[r2SCAN+U] trigonal Mg10Ni9O21 (#165): density = 4.88 g/cm³
[r2SCAN+U] monoclinic Nb6V3O11 (#8): density = 6.34 g/cm³, energy above competing phases = 14 meV/atom
[r²SCAN] monoclinic SrAg6Al4Ge2O12 (#12): density = 6.30 g/cm³, energy above competing phases = 30 meV/atom, cohesive energy = 5.07 eV/atom, states at Fermi level = 0.03 per eV per atom
[r²SCAN] Sn23O44 (P2/m): density = 6.40 g/cm³, energy above competing phases = 26 meV/atom, cohesive energy = 4.80 eV/atom
[r2SCAN+U] rhombohedral Cu4Ti3O8 (#155): density = 4.92 g/cm³
[PBEsol] rhombohedral Co3BeSi4 (#166): density = 5.40 g/cm³, energy above competing phases = 41 meV/atom, states at Fermi level = 0.44 per eV per atom
[r2SCAN+rVV10] trigonal HgBS (#164): density = 7.75 g/cm³, energy above competing phases = 36 meV/atom, cohesive energy = 3.66 eV/atom, states at Fermi level = 0.13 per eV per atom
[r²SCAN] cubic PF3 (#198): density = 1.87 g/cm³, energy above competing phases = 31 meV/atom, cohesive energy = 3.99 eV/atom
[r²SCAN] In3S2 (C2/m): density = 4.75 g/cm³, cohesive energy = 3.09 eV/atom
[PBEsol] cubic Zr3NiAl2N (#227): density = 6.25 g/cm³, energy above competing phases = -55 meV/atom, states at Fermi level = 0.43 per eV per atom
[PBEsol] tetragonal Mo2ReSi (#131): density = 11.86 g/cm³, states at Fermi level = 0.52 per eV per atom
[r2SCAN+rVV10] orthorhombic SiO(SO3) (#33): density = 2.50 g/cm³, energy above competing phases = 96 meV/atom, cohesive energy = 5.15 eV/atom
[r²SCAN] PbPtO2 (Cmcm): density = 9.60 g/cm³, energy above competing phases = 188 meV/atom, cohesive energy = 4.25 eV/atom
[r2SCAN+rVV10] rhombohedral AuScO2 (#166): density = 8.33 g/cm³, cohesive energy = 5.89 eV/atom
[r²SCAN] orthorhombic Ni2Pt (#71): density = 14.04 g/cm³, energy above competing phases = 15 meV/atom, cohesive energy = 5.08 eV/atom, states at Fermi level = 1.12 per eV per atom
[r2SCAN+rVV10] Rb3Au4 (Cmcm): density = 8.16 g/cm³, energy above competing phases = 20 meV/atom, cohesive energy = 2.77 eV/atom, states at Fermi level = 0.22 per eV per atom